PBEsol predicts that Y substituting for Al at the (01-12) twin boundary in corundum Al2O3 (charge 0, one solute atom per 0.98 nm²) (remark: not checked against measurements) has a Rice-Wang change in the work of separation per solute atom (negative if embrittling) (solute at its most stable site on either fracture surface) of -1.09 eV.
RPBE predicts that C at the Σ9 (114)[1-10] symmetric tilt grain boundary in bcc W (one solute atom per 0.85 nm²) (remark: only its sign in r2SCAN was checked against measurements) has a Rice-Wang change in the work of separation per solute atom (negative if embrittling) (solute at its most stable site on either fracture surface) of -0.01 eV.